Fe7CoPdNi5 (space group P4mm), -0.5% biaxial strain in the (001) plane | PBEsol | density of electronic states g(E) within roughly 0.4 eV on either side of the Fermi level: 0.918 states/eV per atom | spin polarisation near the Fermi level: -29.35 % | largest on-site spin moment: 2.643 μB | E_strained − E_unstrained: 0.463 meV atom⁻¹ | average in-plane stress (σ_xx + σ_yy)/2 (tensile > 0): -1.149 GPa
Cu2NiSe3 (space group P-6m2) | AM05 (remark: doubtful: the average over energy may be far from the value at the Fermi level itself, and can even change the other way) | density of electronic states g(E) within roughly 0.4 eV on either side of the Fermi level: 0.690 states/eV per atom
AgF2, two-dimensional crystal | BLYP | density of electronic states g(E) within roughly 0.4 eV on either side of the Fermi level: 0.695 states/eV per atom
Bi2Se (space group No. 164), (0001)-plane biaxial strain: -0.5% | LDA | density of electronic states g(E) within roughly 0.4 eV on either side of the Fermi level: 0.474 states/eV per atom
Mn3AgN (space group No. 115) | PBEsol | density of electronic states g(E) within roughly 0.4 eV on either side of the Fermi level: 0.800 states/eV per atom | largest on-site spin moment: 3.165 μB; vs experiment: Mn3AgN (Pm-3m): ordered moment 3.1 μB (for Mn)
Pb3HfNb2O9 (space group No. 65) | SCAN | density of electronic states g(E) within roughly 0.4 eV on either side of the Fermi level: 0.315 states/eV per atom
ordered Hf0.5Zr0.5NbO4 (space group No. 25) | PBE (remark: doubtful: the average over energy may be far from the value at the Fermi level itself, and can even change the other way) | density of electronic states g(E) within roughly 0.4 eV on either side of the Fermi level: 0.514 states/eV per atom
Ru5Ni3Ge4 (space group Pmm2) | vdW-DF | density of electronic states g(E) within roughly 0.4 eV on either side of the Fermi level: 0.899 states/eV per atom
Co4NiSi10 (space group No. 71), (001) in-plane biaxial strain of +1.6%, no out-of-plane cell relaxation | LDA | density of electronic states g(E) within roughly 0.4 eV on either side of the Fermi level: 0.316 states/eV per atom
Mn3FeNi12 (space group P4/mmm), +3% biaxial strain in the (001) plane | RPBE | density of electronic states g(E) within roughly 0.4 eV on either side of the Fermi level: 0.884 states/eV per atom | spin polarisation near the Fermi level: -6.10 % | largest on-site spin moment: 3.244 μB
Nb2VN3 (space group No. 12) | PBE | density of electronic states g(E) within roughly 0.4 eV on either side of the Fermi level: 0.524 states/eV per atom
Li3Co4O4F3 (space group No. 139), (001)-plane biaxial strain: -1% | PBE | density of electronic states g(E) within roughly 0.4 eV on either side of the Fermi level: 0.712 states/eV per atom | spin polarisation near the Fermi level: -76.45 % | largest on-site spin moment: 2.530 μB | E_strained − E_unstrained: 1.398 meV atom⁻¹ | average in-plane stress (σ_xx + σ_yy)/2 (tensile > 0): -1.980 GPa
MnAu (space group Pm-3m), on the lattice of MnHg | PW91 | density of electronic states g(E) within roughly 0.4 eV on either side of the Fermi level: 0.563 states/eV per atom | largest on-site spin moment: 4.337 μB; vs experiment: unstrained MnAu (body-centred tetragonal, c/a < 1, P4/mmm): ordered moment 4.2 μB (for Mn)
Pt3Ni5Ge3Si5 (space group No. 6), (001)-plane biaxial strain: +0.5% | PBEsol | density of electronic states g(E) within roughly 0.4 eV on either side of the Fermi level: 0.301 states/eV per atom | E_strained − E_unstrained: 0.499 meV atom⁻¹ | average in-plane stress (σ_xx + σ_yy)/2 (tensile > 0): 1.276 GPa
Al2B4N3Sb3 (space group P3m1) | r2SCAN | density of electronic states g(E) within roughly 0.4 eV on either side of the Fermi level: 0.243 states/eV per atom
CoPdNi2Si8 (space group Cm), +1.6% biaxial strain in the (001) plane, other dimensions held | PBEsol | density of electronic states g(E) within roughly 0.4 eV on either side of the Fermi level: 0.240 states/eV per atom | E_strained − E_unstrained: 7.381 meV atom⁻¹ | average in-plane stress (σ_xx + σ_yy)/2 (tensile > 0): 5.344 GPa
Ta5HfC3Si3 (space group No. 8), (001) in-plane biaxial strain of -3%, no out-of-plane cell relaxation | PBEsol | density of electronic states g(E) within roughly 0.4 eV on either side of the Fermi level: 0.387 states/eV per atom | E_strained − E_unstrained: 41.99 meV atom⁻¹ | average in-plane stress (σ_xx + σ_yy)/2 (tensile > 0): -17.42 GPa
Sb2Ba2CuO6 (space group I4/mmm) | LDA+U | density of electronic states g(E) within roughly 0.4 eV on either side of the Fermi level: 0.142 states/eV per atom
ZrMnCu2 (space group No. 99) | PBEsol | density of electronic states g(E) within roughly 0.4 eV on either side of the Fermi level: 0.882 states/eV per atom | spin polarisation near the Fermi level: -24.79 % | largest on-site spin moment: 3.299 μB
MgBa2Ca2Pd3O8 (space group No. 123) | PBE | density of electronic states g(E) within roughly 0.4 eV on either side of the Fermi level: 0.303 states/eV per atom
Ba3RhNbO7 (space group No. 107), (100)-plane biaxial strain: -1.2% | WC (remark: doubtful) | density of electronic states g(E) within roughly 0.4 eV on either side of the Fermi level: 0.230 states/eV per atom
WMo5N6 (space group C2/m), +2.25% shear strain between [100] and [001] | WC | density of electronic states g(E) within roughly 0.4 eV on either side of the Fermi level: 0.484 states/eV per atom
NbWSe4 (space group No. 164) | r2SCAN+D3(BJ) | density of electronic states g(E) within roughly 0.4 eV on either side of the Fermi level: 0.362 states/eV per atom
HfTaMoC3 (space group No. 164), [11-20] axis strained uniaxially by -0.75% | r2SCAN | density of electronic states g(E) within roughly 0.4 eV on either side of the Fermi level: 0.333 states/eV per atom | E_strained − E_unstrained: 1.018 meV atom⁻¹ | σ_uniaxial (tensile > 0): -3.685 GPa